Calculated properties

r2SCAN meta-GGA run on Cu₂CoGa in Fm3̄m finished: mean density of states in a window of roughly ±0.2 eV centred on E_F = 0.874 states/eV per atom, mean Fermi velocity ⟨v_F⟩ = 3.012 10⁵ m/s, spin polarisation near the Fermi level = -64.16 %, maximum local spin moment = 1.429 Bohr magnetons